First-principles data

compound & space group & system & theory & remark & result \\
\hline
a-HfO$_2$ (initially 6.7 OH/nm²) with 0.8 OH/nm² replaced by Cl & - & reaction OH(surface) + HCl(g) → Cl(surface) + H2O(g), 1.20 nm² cell & RPBE//r²SCAN+rVV10 & not checked against measurements; one patch of a glass that a learned potential made & mean reaction energy (from zero up to this coverage) -0.64 eV \\
amorphous oxide of Ga and Zn in the atomic ratio 5:1 & - & Ga atom (bonded to 4 O; 3.81 Å from the defect) at interstitial H (charge -1; as H on metal; nearest metals Zn at 1.7 Å, Ga at 1.7 Å, Zn at 3.1 Å, Ga at 3.2 Å and Zn at 3.2 Å) & HSE06 on r²SCAN geometries & such values missed their lab check; a learned potential made the glass; usually not the lowest form at this charge; includes a lasting rearrangement of the glass & quadrupole coupling C_Q of ⁷¹Ga 28.5 MHz \\
TaN & P-6m2 & WC-type structure, in shear on (0001) along [2-1-10], other stresses relaxed & DFT-r2SCAN & past the first instability in r2SCAN & stiffness of the softest long-wavelength acoustic wave (at 17.5% shear strain) -42.6 GPa; stiffness of the softest long-wavelength acoustic wave (at 21% shear strain) -570.1 GPa; stiffness of the softest long-wavelength acoustic wave (at 24.5% shear strain) -4611.4 GPa \\
amorphous oxide with a metal composition of In:Ga:Zn = 4:2:3 & - & In atom (neighbours O at 2.08, 2.10, 2.12, 2.13 and 2.22 Å; nearest metal Zn at 2.97 Å; 4.73 Å from the defect) at an O vacancy (charge +1; the missing O was bonded to 3 In; nearest metals In at 2.1 Å, In at 2.1 Å, In at 2.5 Å, Zn at 2.9 Å and In at 3.3 Å) & HSE06 on r²SCAN geometries & a learned potential made the glass; it may ionize in a larger cell; this form is never the stable one in HSE06 & net s spin on the atom (in its PAW sphere) 0.005 electrons; net p spin on the atom (in its PAW sphere) 0.003 electrons; net d spin on the atom (in its PAW sphere) 0.000 electrons \\
perovskite SrTiO3 with 1 La for Sr and 1 Al for Ti in 4 formula units & - & lowest arrangement found, (111) film at -2% biaxial strain, space group P1, pseudocubic axes a ≤ b ≤ c, single domain at 0 K and fixed strain & DFT (LDA) & the same calculation in r2SCAN+rVV10 missed its lab check; for one orientation of the dopants; the cell is polar, so this may be a frozen ferroelectric's response; omits the quantum motion that keeps real SrTiO3 non-polar & mean static permittivity 60.5; static permittivity normal to the film 63.8; static permittivity along a 55.7; static permittivity along b 83.1; static permittivity along c 42.8 \\
the reaction CH3C(C)C(C)CH2* → CH2C(C)C(C)CH2* + H* on Ru(0001) & - & - & optB88-vdW//rev-vdW-DF2 & the same calculation in rev-vdW-DF2 missed its lab check & activation barrier from the adsorbed reactant 1.00 eV \\
the aqueous cleavage of the In-P bond of In(OH)2(H2O)-PH2 (a cluster model of InP) by HF2⁻ & - & 3 further explicit waters, etchant at 1 mol/L, a path on which the metal first binds the new group & r²SCAN-D4/SMD//B3LYP-D4 & this method missed its lab check; the metal has fewer neighbors than in many solids, so may react far more easily than its film; the metal may hold too few waters; ωB97M-V's barriers on metals are below measured ones & Gibbs energy barrier at 25 °C (largest rise from the reactants or any minimum reached first, even off the path) 69.7 kJ/mol; log10 of the Eyring rate per bond in s⁻¹ (25 °C, 1 mol/L of etchant) 0.6 \\
hydroxylated α-cristobalite SiO$_2$(101) (single silanols, 4.9 OH/nm²) & - & band of the Si-O stretch of OH bonded to Hf and Si (mixed with the motion of the slab's own bonds; one mode per cell) at the reacting site after the step O-HfCl3* + NH3 → O-HfCl2(NH2)* + HCl (earlier: HfCl4 binds at O-H and loses Cl as HCl), 1.6 nm² cell & rev-vdW-DF2 & such values missed their lab check in r2SCAN+rVV10; the product may have lower forms & harmonic wavenumber 806 cm-1 \\
reaction Mo(N(CH3)2)4(g) + 20/3 O3(g) → Mo(s) + 8 CO2(g) + 12 H2(g) + 4 NO(g) & - & - & r²SCAN+rVV10//rev-vdW-DF2 & this method missed its lab check, putting depositions too far uphill & electronic reaction energy -35.52 eV; reaction free energy with each gas at 1 bar (200 °C) -47.68 eV; reaction free energy with each gas at 1 bar (300 °C) -49.75 eV; reaction free energy with each gas at 1 bar (400 °C) -51.85 eV \\
zinc-blende ZnSe & F-43m & As on Se's site, in the growth that favours it most, with chemical potentials relative to the elements of -0.22 eV for As and -1.48 eV for Se & r²SCAN with HSE06 band edges + a polaron self-interaction correction & not checked against measurements & formation energy with Fermi level at valence band top (charge 0) 0.98 eV \\
O vacancy with added 2 H near the interface of amorphous HfO2 on monolayer WSe2 & - & 2.0 Å into the amorphous HfO2 from interface 1 & HISS & one site in one model; shallow levels aren't counted; the passivant doesn't stay bonded at the defect; a nearby site is lower; a lower state of another sort isn't counted & stable charge with the Fermi level at the VBM of monolayer WSe2 4 e; stable charge with the Fermi level at the CBM of monolayer WSe2 0.00 e \\
reaction BFCl$_2$(g) + e⁻ → BFCl⁺(g) + Cl(g) + 2e⁻ & - & - & r²SCAN-D4//ωB97X-D3(BJ) & not checked against measurements & thermochemical threshold energy at 0 K 13.06 eV \\
third transition state in the aqueous cleavage of the Si-N bond of Si(SiH3)(NH2)2-NHSiH3 (a cluster model of silicon-rich nitride) by H3PO4 & - & 3 further explicit waters, etchant at 1 mol/L, associative path; at this point: 3 H transfers & B3LYP-D4/C-PCM & - & Si-N distance (bond to the leaving group) 1.804 Å; magnitude of the imaginary frequency 685 cm-1 \\
a-TiO$_2$ (4.1 OH/nm²) & - & reaction O-H* + Ru(EtCp)2 → O-Ru(EtCp)* + EtCpH (Ru(EtCp)2 = bis(ethylcyclopentadienyl)ruthenium) at a full inhibitor layer of bis(dimethylamino)dimethylsilane (bound by SiMe2(NMe2)2 + H* → SiC4H12N* + C2H7N; 2.0 per nm²), 1.46 nm² cell, gas at 10 Pa & transition-state theory on rev-vdW-DF2//r²SCAN+rVV10 & not checked against measurements; one patch of a glass that a learned potential made; with estimated vibrations & Arrhenius activation energy of desorption of the gaseous product (250 °C) 0.65 eV; log10 of the rate constant of desorption of the gaseous product in s⁻¹ (250 °C) 12.0 \\
H in-diffusion at Si-terminated tetragonal WSi$_2$(112) & - & the most weakly bound atom of an adsorbed layer of 9.7 H atoms/nm² (8 per cell), with the others left on the surface, from its most stable site on the surface to that up to 2.15 Å deep & BEEF-vdW on rescaled rev-vdW-DF2 geometries & not checked against measurements & overall barrier (without zero-point energy) 1.69 eV \\
Pca2_1 HfO$_2$:(Gd,Si) with 6.25% Gd and 3.12% Si on the cation sublattice and 1.56% charge-compensating V_O on the O sublattice & - & stress-free, one quasi-random Hf29Gd2SiO63 cell & DFT (LDA) & not checked against measurements & Hill bulk modulus 214 GPa; Hill shear modulus 96 GPa \\
extra copper atom in amorphous SiO$_2$ with an OH content of one group per six Si atoms & - & mean over cells' lowest sites & DD-PBE0 on r²SCAN geometries & not checked against measurements; the glass is a bond-switching model & transition level above valence band (+2/+1) 3.77 eV; transition level above valence band (+1/-1) 7.11 eV \\
H-terminated Si(001)-(2×1) & - & band of the Si-H stretch of SiH bonded to three Si (2 modes per cell) at the reacting site after the step H* + H* → H2(g) (with one atom from each of two neighbouring top atoms that aren't dimerised (SiH-H and SiH-H); each site atom also has an outer H), 2.4 nm² cell & rev-vdW-DF2 & not checked against measurements; the product may have lower forms & infrared intensity (per cell, field normal to the surface) 34 km/mol \\
NbSi$_2$ (niobium disilicide) & P6$_2$22, no. 180 & isolated [2-1-10] nanowire with a diameter of 0.84 nm, made, 18 atoms per repeat, as Nb6Si12 & PBEsol on rescaled r²SCAN geometries & this method missed its lab check on elements' work functions; partly reconstructed from the ideal cut & work function 4.58 eV \\
gaseous GeBr2 & - & name: dibromogermylene & binary-encounter-Bethe (BEB) theory on Hartree-Fock orbitals with an ωB97M-V threshold & not checked against measurements & peak total electron-impact ionization cross section 11.5 Å²; electron energy at the peak of the ionization cross section 58 eV \\
HfO$_2$:Ce (Pca2₁, Ce on 6.25% of cation sites) & - & (111) film at -2% biaxial strain, one quasi-random Hf30Ce2O64 cell & r²SCAN+rVV10 & not checked against measurements & calculated band gap (counting any defect levels) 2.47 eV \\
[In(C$_2$O$_4$)$_2$(H$_2$O)$_2$]− in water & - & distorted octahedral, singlet, ligand bound by 4 carboxyl O; ligand, in any protonation state: oxalate & ωB97M-V/SMD//B3LYP-D4 with no outer waters & - & HOMO energy -9.998 eV; LUMO energy (may be a diffuse state) 0.335 eV; continuum solvation energy -446.1 kJ/mol; dipole moment (about the center of mass) 22.68 D \\
one Pd adatom on free-standing monolayer h-BN with a four-atom hole (one N and its three neighbours) whose 6 rim atoms are replaced by O & - & - & RPBE on r²SCAN+rVV10 geometries & the same calculation in r2SCAN+rVV10 missed its lab check; a site away from the opening is lower & binding energy (at its deepest site, against the free atom, positive if bound) -0.28 eV; energy relative to an adatom on the pristine sheet (at its deepest site) 0.75 eV \\
dissociative electron capture by gaseous MoCl$_4$I to give MoCl$_4$⁻ and atomic iodine & - & - & CCSD(T)//ωB97X-D3(BJ) & not checked against measurements; a large triples correction & thermochemical threshold energy at 0 K -2.19 eV \\